DFT results

Calculations on the (100) SnSi$_{2}$Ge$_{3}$ surface (I$\bar{4}$m2) (slab thickness 6.1 Å, H-passivated) with LDA yield an electron affinity of 3.26 eV.